Computed values

amorphous In-Ga-Zn oxide (In:Ga:Zn = 1:2:1), O atom (bonded to 2 Ga and 2 Zn; 3.10 Å from the defect) at an O vacancy (charge 0; the missing O was bonded to 1 In and 2 Ga; nearest metals Ga at 1.6 Å, In at 1.9 Å, Ga at 2.4 Å, Zn at 2.8 Å and In at 3.6 Å) by LAK on r2SCAN geometries (remark: such values missed their lab check; a learned potential made the glass) -> ¹⁷O NMR quadrupolar coupling parameter C_Q -1.51 MHz
TiSi (Pnma), dissolved Mo, rich limits set by the pure elements or spontaneous vacancies, ignoring other compounds by optB86b-vdW on r2SCAN geometries (remark: not checked against measurements) -> Q_int (equilibrium, Ti-rich, from the most stable site) 4.89 eV, Q_int (equilibrium, Si-rich, from the most stable site) 6.44 eV
amorphous In-Zn oxide (In:Zn = 2:1), O atom (bonded to 4 In; 2.77 Å from the defect) at interstitial H (charge -1; as H on metal; nearest metals In at 1.8 Å, Zn at 2.2 Å, Zn at 2.5 Å, In at 2.7 Å and In at 3.0 Å) by HSE06 on r2SCAN geometries (remark: such values missed their lab check; a learned potential made the glass; usually not the lowest form at this charge; includes a lasting rearrangement of the glass) -> ¹⁷O NMR quadrupolar coupling parameter C_Q 2.30 MHz
a single Nb adatom on bare NiAl(110), unreacted with the surface by r2SCAN+rVV10 (remark: this method missed its lab check) -> energy released on adsorbing a free atom from vacuum (positive if exothermic) 4.30 eV
TiI₄ surface species on the silicon termination of C54-TiSi₂(111) with N(CH₃)₂ preadsorbed at an areal density of 3.7 nm⁻², 1.36 nm² cell by rev-vdW-DF2 (remark: this method missed its lab check on clean surfaces; an adsorbed state may be short-lived; it binds differently on the clean surface) -> change in adsorption energy relative to the clean surface (positive = weaker binding) 0.71 eV
AlF/Rh(100), 1.16 nm² cell by optB88-vdW//rev-vdW-DF2 (remark: not checked against measurements) -> average binding energy per adsorbate at 0.9 per nm², with negative meaning bound -3.55 eV, average binding energy per adsorbate at 3.4 per nm², with negative meaning bound -3.80 eV, average binding energy per adsorbate at 6.9 per nm², with negative meaning bound -3.80 eV, average binding energy per adsorbate at 8.6 per nm², with negative meaning bound -3.77 eV, average binding energy per adsorbate at 10.3 per nm², with negative meaning bound -3.75 eV, average binding energy per adsorbate at 11.2 per nm², with negative meaning bound -3.67 eV
amorphous oxide of In and Zn in the atomic ratio 1:5, O atom (bonded to 4 Zn; 3.06 Å from the defect) (the higher in coupling of 2 such) at an O vacancy holding one H (charge -1; as H on metal; the missing O was bonded to 2 In and 2 Zn; nearest metals Zn at 1.8 Å, Zn at 2.0 Å, In at 2.3 Å, In at 2.7 Å and Zn at 3.4 Å) by LAK on r2SCAN geometries (remark: such values missed their lab check; a learned potential made the glass; it may ionize in a larger cell; metals trap two of the electrons, and in HSE06 such forms are almost never as stable as charge +1) -> ¹⁷O NMR quadrupolar coupling parameter C_Q -0.70 MHz
surface step WF₆* + H* → WF₅* + HF* on Si-terminated tetragonal WSi₂(112) with 7.2 H per nm² already adsorbed, 1.24 nm² cell by rev-vdW-DF2 (remark: this method missed its lab check on clean surfaces' barriers; the layer rearranges into a higher form than its reference, and a lower one may exist; only an estimate, as no saddle converged; the clean surface's value is doubtful; it binds differently on the clean surface) -> ΔETS relative to the clean surface (gas-phase reference for both) 1.59 eV
rutile germania (P4₂/mnm, tetragonal), tungsten substituting for germanium (W_Ge), charge +1, spin 1/2, about D2h symmetry, nucleus: O with 1 W at 1.92 Å and 2 Ge at 1.92 Å, 1.92 Å from the atom with the most spin, mean of 2 alike by r2SCAN on HSE06 geometries -> ¹⁷O nuclear quadrupole coupling e²Qq/h 4.62 MHz, N↑ − N↓ in the atom's Voronoi cell -0.001 electrons
interstitial H atom in the vicinity of the a-La₂O₃/a-SiO₂ interface, 2.4 Å into the amorphous SiO2 from interface 1, bonded to 1 O at charge +1, bonded to 1 Si at charge -1, Fermi level at the VBM of amorphous La2O3, against H2 molecules by HSE06 (remark: one site in one model; not checked against measurements) -> ΔHf (q = +1) -1.42 eV, ΔHf (q = 0) 2.32 eV
H-terminated Ge(111) (one H per surface Ge atom), etch step (*Ge)SiHCl2 + HCl(g) → *GeH + SiHCl3(g) (HCl breaking the last Si-Ge back bond), 1.25 nm² cell by HSE06-D3(BJ)//r2SCAN+rVV10 (remark: r2SCAN+rVV10 missed its lab check on barriers) -> energy barrier from the adsorbed reactants to the transition state 1.61 eV, transition-state energy relative to the separated reactants 1.37 eV, E(TS) − E(adsorbed products) 1.97 eV, overall energy barrier (largest increase from any state to a subsequent one, including desorption) 1.61 eV
NiSi₂ (nickel disilicide) (Fm3̄m, cubic), vacancy-mediated silver diffusion, on Si's site, paired with a vacancy of Si, rich limits set by the pure elements or spontaneous vacancies, ignoring other compounds by PBEsol on r2SCAN geometries (remark: the same calculation in r2SCAN missed its lab check; an upper bound; diffusion in real samples may be far faster) -> activation energy of diffusion with equilibrium vacancies, Ni-rich 1.49 eV, activation energy of diffusion with equilibrium vacancies, Si-rich 2.17 eV
Ce-doped wurtzite ZnO with Ce on 4.17% of cation sites and charge-compensating vacancies on 4.17% of cation sites, stress-free, one quasi-random Zn44Ce2O48 cell, lowest unconstrained path found for polarization reversal in 48 formula units by HSE06 on r2SCAN+rVV10 geometries -> theoretical bandgap (at the transition state) 2.68 eV
As on Al's site near the interface of Al2O3 on cation-terminated In0.5Ga0.5As(001), 3.2 Å into the amorphous Al2O3 from interface 1, the upper cation-terminated (001) face of In0.5Ga0.5As against Al2O3, at a site bonded to 4 O by HSE06 (remark: one site in one model; one charge is only metastable; not converged with the cell's size; this method missed its lab check; includes rebonding) -> mass-weighted displacement ΔQ between charge states +2 and 0 11.9 amu^½ Å
the gas-phase dissociative electron attachment e⁻ + NbCl5(NHMe2) → NbCl4(NHMe2)⁻ + Cl by r2SCAN-D4//ωB97X-D3(BJ) (remark: not checked against measurements) -> Eth (thermochemical, 0 K) 1.07 eV
amorphous oxide of Ga and Zn in the atomic ratio 5:1, O atom (neighbours Ga at 1.85 Å (which has 4 O), Ga at 1.88 Å (3 O), Zn at 2.18 Å (5 O); 2.71 Å from the defect) at an O vacancy (charge 0; the missing O was bonded to 3 Ga; nearest metals Ga at 1.5 Å, Ga at 1.9 Å, Ga at 2.5 Å, Ga at 3.1 Å and Ga at 3.5 Å) by r2SCAN with half a core hole (remark: such values missed their lab check; a learned potential made the glass) -> chemical shift of the O K absorption edge onset vs. the same atom with the defect absent -0.77 eV, O K-edge XAS spectral centroid relative to that of the same atom in the absence of the defect -0.37 eV
Si₂H₆/Si(111):CH₃, with each top-layer Si bonded to a single CH₃, coverage 0.87 per nm², intact by r2SCAN+rVV10 -> adsorption-induced change in vacuum level, ΔE_vac 0.04 eV
SiH₃CH₃* splitting into CH₃* and SiH₃* on the (112) facet of tetragonal MoSi₂, Si-terminated, with 2.4 (CH₃)₃CN per nm² preadsorbed, 1.65 nm² cell by RPBE//rev-vdW-DF2 (remark: a structure isn't fully relaxed; the barrier may be too low, as DFT didn't follow the whole path) -> reverse activation barrier from the separately adsorbed products 1.87 eV, ETS relative to the gas-phase reactant 2.37 eV
gas-phase reaction HfH₂F₂ + H₂ → HfH₃F + HF by CCSD(T)//ωB97X-D3(BJ) (remark: the same calculation in ωB97M-V missed its lab check on transition metals' reaction enthalpies) -> ΔrH(298 K) 232.8 kJ/mol
a-InGaZnO (In:Ga:Zn = 3:1:1), H atom (neighbours Zn at 1.75 Å (which has 3 O), In at 1.83 Å (4 O); nearest O at 2.50 and 2.54 Å) at an O vacancy holding two H (charge 0; as two H on metals; the missing O was bonded to 4 In; nearest metals In at 2.1 Å, In at 2.2 Å, In at 2.4 Å, In at 2.6 Å and In at 3.8 Å) by HSE06 on r2SCAN geometries (remark: such values missed their lab check, which had only other elements; a learned potential made the glass; the structure isn't a minimum in HSE06) -> ²H quadrupole coupling constant C_Q 0.063 MHz, electric-field-gradient (EFG) asymmetry η 0.21
monoclinic P21/c Hf₀.₅Zr₀.₅O₂ co-doped with Sr (3.12%) and Ta (6.25%) on the cation sublattice, stress-free, one quasi-random Zr15Hf14Ta2SrO64 cell by r2SCAN+rVV10 -> monoclinic angle β 99.0 degrees, V per cation 34.73 Å³
Ga at the coincidence interface of Mo(110) with Ru(0001), substituting for Mo 1.2 Å from the interface plane, one solute atom per 1.05 nm², matched at 15:16 surface cells, rotated by 24.7°, Ru strained by 3% and 0.9% by r²SCAN (remark: not checked against measurements; an idealized interface, with no sites tried inside the Ru) -> impurity segregation energy with respect to the substitutional position in bulk Mo (negative = attractive) -0.31 eV
bond-breaking step that turns adsorbed RuH₂(PF₃)₄ into adsorbed RuH(PF₃)₄ plus hydrogen adatom on Al/Ru-terminated RuAl(110) by optB88-vdW//rev-vdW-DF2 (remark: the same calculation in rev-vdW-DF2 missed its lab check; an earlier saddle may be higher; further bonds break past the saddle; the top lies below the separated reactants or products) -> ETS relative to the gas-phase reactant -1.33 eV
gas-phase reaction RuCl₂(CO)₃ + HCOOH → Ru(HCOO)Cl(CO)₃ + HCl by ωB97X-D3(BJ) -> entropy of reaction at 298 K and 1 bar -44.1 J/(mol K), ΣZPE(products) − ΣZPE(reactants) -8.4 kJ/mol